P diffusing interstitially in zinc-blende boron nitride (path: the lowest for long-range travel, charge +1) was studied in DFT-r2SCAN (remark: a rival form or path lies close; a doubtful electronic state; not checked against measurements), where its lowest principal value of the saddle's elastic dipole less the ground state's orientation average (positive if it expands the crystal) equals -16.6 eV, its middle principal value of the saddle's elastic dipole less the ground state's orientation average (positive if it expands the crystal) equals 8.2 eV and its highest principal value of the saddle's elastic dipole less the ground state's orientation average (positive if it expands the crystal) equals 19.7 eV. Substitutional Ag on the B site (Ag_B) in Al₇BN₈ [Cm, #8] (alloy with ordered site occupancies) was studied in DFT-HSE06, where its emission width at 300 K (electron capture at charge -1) equals 0.56 eV. the reaction CH₃OH* → CH₃* + OH* on Ru(0001) precovered with 0.6 cymene per nm² (1.59 nm² cell, cymene: p-cymene) was studied in harmonic transition-state theory on rev-vdW-DF2 (remark: this method missed its lab check on clean surfaces' barriers), where its log10 of the forward rate constant in s⁻¹ (200 °C) equals -4.5, its log10 of the forward rate constant in s⁻¹ (300 °C) equals -1.3, its log10 of the forward rate constant in s⁻¹ (400 °C) equals 1.0, its log10 of the backward rate constant in s⁻¹ (300 °C, per site at unit coverages) equals -9.4 and its log10 of the reaction probability per collision from the gas (300 °C, if the layer doesn't block it) equals -12.0. a slab model of the orthorhombic Pca21 Hf₀.₅Zr₀.₅O₂ (001) surface (free-standing, 6 cation layers) (polar axis c, Hf and Zr in alternate planes, 1×2 cell, with 2 × (OH⁻ added on the positive face and H⁺ added on the negative face), doped with 1 Y for Hf and 1 interstitial H per 53 Å² cell, dopants in the outermost cation layer at the polarization's negative face) was studied in r2SCAN+rVV10 (remark: not checked against measurements; sensitive to the arrangement of H; the k-mesh can miss a band edge), where its ionisation energy (polarization's positive face) equals 6.82 eV, its ionisation energy (polarization's negative face) equals 5.61 eV, its electron affinity (polarization's positive face) equals 2.65 eV, its electron affinity (polarization's negative face) equals 1.44 eV and its computed band gap (counting any surface states) equals 4.2 eV. Within ωB97M-V/C-PCM//B3LYP-D4, Ge–Ge bond breaking in GeH(GeH₃)(OH)–GeH₃ by neutral HF accompanied by H₃O⁺ in aqueous medium, a molecular model of germanium (associative mechanism, 3 additional explicit waters, preformed etchant complex at 1 mol/L) (remark: this method missed its lab check; in ωB97M-V/SMD it lies below a neighboring minimum, so is no barrier from that side) is found to have a Gibbs energy of the third transition state relative to the separated reactants (H transfer, 25 °C) of 156.0 kJ/mol. Within DFT-HSE06, Mn on Zr's site in PbZrO3 [Pbam] (remark: this method missed its lab check on levels) is found to have a zero phonon line (hole capture at charge -2) of 1.97 eV, a relaxation energy (hole capture at charge -2) of 1.59 eV, a mean phonon energy (hole capture at charge -2) of 53 meV, a lower bound on the Huang Rhys factor (hole capture at charge -2) of 30.3 and a classical barrier to nonradiative capture (hole capture at charge -2) of 0.02 eV. Within r2SCAN-D4/SMD//B3LYP-D4 with 12 explicit outer waters, the deprotonation of [Mg(C₆H₆O₇)(H₂O)₃] to [Mg(C₆H₅O₇)(H₂O)₃]⁻ and H⁺ in aqueous solution (ligand, in any protonation state: citrate) (remark: the same calculation in ωB97M-V/SMD missed its lab check; the method's mean absolute error on like measurements is 2.6 log units) is found to have a pKa at 25 °C of -0.2. Within ωB97M-V/SMD//B3LYP-D4, Si–O bond cleavage in Si(OSiH₃)(OH)F-OSiH₃ (SiO₂ cluster model) by HF₂⁻ and NH₄⁺ in aqueous solution (associative mechanism, 3 additional explicit waters, preformed etchant complex at 1 mol/L) (remark: this method missed its lab check; in ωB97M-V/SMD it lies below a neighboring minimum, so is no barrier from that side; the vibrations don't confirm a saddle) is found to have a Gibbs energy of the second transition state relative to the separated reactants (H transfer, 25 °C) of 28.4 kJ/mol. Within DFT-r2SCAN, substitutional Mn on the B site (Mn_B) in hafnium diboride (HfB₂) [P6/mmm, #191] (rich limits from the elemental reference phases or the onset of spontaneous vacancy formation, neglecting secondary compound phases) (remark: not checked against measurements; may not be converged with the cell's size) is found to have a solution energy (Hf-rich, Mn from bulk Mn) of 3.52 eV and a solution energy (B-rich, Mn from bulk Mn) of 5.13 eV. solid Bi(C5H9O)3 (C5H9O has SMILES CC(C)=CC[O-]) (molecules joined by long bonds, space group P21/c, 4 formula units per primitive cell) was studied in rev-vdW-DF2 (remark: the crystal's bond lengths may be wrong, to judge by measurements), where its density equals 1.791 g/cm³ and its lattice constant along the unique axis equals 6.891 Å. Within ωB97M-V//r2SCAN+rVV10, the reaction Cu* + Cl* + CH3SH(g) → Cu vacancy + Cu(SCH3)(g) + HCl(g) at a top Cu atom (originally bonded to 3 Cl) on CuCl (110) surface (simulation cell with a 1.60 nm² cross-section parallel to the surface) (remark: r2SCAN+rVV10 missed its lab check on which materials etch; the whole slab distorted, so it may not be the real surface) is found to have an overall reaction energy per atom removed of 3.22 eV. Within DFT-r2SCAN, an O atom (bonded to 1 In, 1 Ga and 1 Zn at 1.81 to 2.13 Å) in amorphous In-Ga-Zn-O (In:Ga:Zn = 3:2:1) (defect-free quenched configuration #7) (remark: such values missed their lab check; a learned potential made the glass) is found to have a quadrupole coupling C_Q of ¹⁷O of 4.87 MHz and a field-gradient asymmetry η of 0.85. Within r2SCAN+rVV10, an orthorhombic (Pca2_1) ZrO₂(001) ferroelectric capacitor with Ti-terminated TiN(111) electrodes at zero bias (8 cation planes thick, rock-salt TiN strained to fit the film, abrupt single-domain model, polarization counted from cubic fluorite, with 1/2 N added for each outermost cation at its top interface, polarized toward the top interface, at the interface that the polarization points away from) (remark: not checked against measurements) is found to have a distance from the film's outermost cations to the electrode's first plane of 2.78 Å, a buckling of the electrode's first plane of 0.18 Å, a Bader charge of the nearer half of the electrode of 5.95 e/nm², a mean Bader charge of the film's outermost O of -1.41 e and a greatest height of the film's O beyond its outermost cations of 1.65 Å. an O vacancy in amorphous In-Ga-Sn oxide (In:Ga:Sn = 4:1:1) (22 sampled sites that can trap electrons, Fermi level at the conduction band minimum) was studied in HSE06 (relaxed in HSE06) (remark: a learned potential made the glass; not checked against measurements), where its share of sites whose stable charge is +2 equals 86 % and its share of sites whose stable charge is 0 equals 14 %. Within r2SCAN+rVV10, MoO2Cl2 adsorbed on bare amorphous HfO2 (coverage 0.84 per nm², intact) (remark: not checked against measurements; one small patch, and a learned potential made the glass) is found to have an adsorption energy (negative if bound) of -3.08 eV. a single Ta adatom on bare ZrN(100) was studied in transition-state theory on RPBE with r2SCAN+rVV10's prefactor (remark: the same calculation in r2SCAN+rVV10 missed its lab check on barriers; the program warned about an electronic state), where its rate per path of hopping in the easiest direction (25 °C) equals 1e-05 s⁻¹, its rate per path of hopping in the easiest direction (100 °C) equals 0.030 s⁻¹, its rate per path of hopping in the easiest direction (250 °C) equals 280 s⁻¹ and its rate per path of hopping in the easiest direction (400 °C) equals 44000 s⁻¹. transition state 2 in the aqueous-phase scission of the Zr-O bond of Zr(OH)₃-OZr(OH)₃, a cluster model of ZrO₂, by the HF₂⁻ anion accompanied by NH₄⁺ (3 further explicit waters, etchant at 1 mol/L, its parts already together, a path on which the metal first binds the new group; at this point: Zr-F forms and Zr-O breaks) was studied in B3LYP-D4/C-PCM, where its Zr-O distance (bond to the leaving group) equals 1.952 Å, its magnitude of the imaginary frequency equals 99 cm-1, its Zr-F distance (forming bond) equals 2.825 Å and its angle between the forming bond and the bond to the leaving group equals 73 degrees. Within LAK on r2SCAN geometries, a Ga atom (bonded to 4 O; 3.60 Å from the defect) at an O vacancy (charge 0; the missing O was bonded to 3 Ga; nearest metals Ga at 1.4 Å, Ga at 1.6 Å, Ga at 2.3 Å, Ga at 3.1 Å and Ga at 3.6 Å) in Ga₂O₃ in the amorphous phase (remark: such values missed their lab check; a learned potential made the glass; the sign means little, as η is near 1) is found to have a quadrupole coupling C_Q of ⁷¹Ga of 17.4 MHz. the elementary step SiH₃Cl* → SiH₃* + Cl* on the F-precovered (10.1 per nm²) Si-terminated RhSi(011) surface of MnP type, axes b < a < c (1.58 nm² of surface per periodic cell) was studied in r2SCAN+rVV10//rev-vdW-DF2 (remark: the same calculation in rev-vdW-DF2 missed its lab check on clean surfaces' barriers; the layer has a lower arrangement that the search missed; the barrier may be too high, as the path starts above the reactants' lowest state; the surface itself rearranges; counts from the reactant's rearranged layer; the top may be too high, as its layer is in a higher form than the reactant's; may include a further rebuilding of the surface; a lower path, on which other bonds change too, may exist; DFT didn't follow the whole path), where its energy of the transition state relative to the gas-phase reactant equals 2.82 eV. Within r2SCAN + harmonic transition-state theory, a Si dangling bond (backed by two Si and one Ge) near the interface of SiO2 on Si0.75Ge0.25(110) strained to Si (0.8 Å into the Si0.75Ge0.25 from interface 2, total charge +1, reaction: Si-H + H in a bond of the channel → bare Si + H2) (remark: one path at one site in one model; the reactants have a lower arrangement; only H's modes are counted; no tunnelling; the same calculation in HSE06 missed its lab check) is found to have a kinetic isotope effect on the forward rate, hydrogen over deuterium (at 125 °C) of 2.2 and a kinetic isotope effect on the forward rate, hydrogen over deuterium (at 400 °C) of 1.7. A Ga atom (bonded to 4 O; 3.16 Å from the defect) at interstitial H (charge +1; as a hydroxyl; nearest metals In at 2.5 Å, In at 2.5 Å, In at 2.7 Å, Ga at 2.7 Å and Ga at 2.7 Å) in non-crystalline In-Ga oxide of metal composition In:Ga = 1:2 was studied in HSE06 on r2SCAN geometries (remark: such values missed their lab check; a learned potential made the glass), where its quadrupole coupling C_Q of ⁷¹Ga equals 10.7 MHz. Within ωB97M-V/SMD//B3LYP-D4, the aqueous cleavage of the Si-O bond of Si(CH3)F2-OSiH3 (a cluster model of a low-k organosilicate) by OH⁻ (3 further explicit waters, etchant at 1 mol/L, associative path) (remark: this method missed its lab check) is found to have a Gibbs energy barrier at 25 °C (largest rise from the reactants or any minimum reached first) of 51.0 kJ/mol and a log10 of the Eyring rate per bond in s⁻¹ (25 °C, 1 mol/L of etchant) of 3.9. Within DFT-HSE06, interstitial Au in wurtzite GaN [P63mc] (charge +2, spin 1/2, about Cs symmetry) is found to have a net spin on all the Au atoms of 0.10 electrons, a net spin on all the Ga atoms of -0.01 electrons and a net spin on all the N atoms of 0.91 electrons. Within r2SCAN+rVV10, a shorted capacitor of tetragonal (P4mm) PbZr0.5Ti0.5O3 (001) between Au(001) electrodes (17 cation planes thick, ending in PbO, ordered alloy, fcc Au strained to fit the film, abrupt single-domain model) (remark: not checked against measurements) is found to have a lower principal strain of the electrode to fit the film (positive if tensile) of -3.0 % and a higher principal strain of the electrode to fit the film (positive if tensile) of -3.0 %.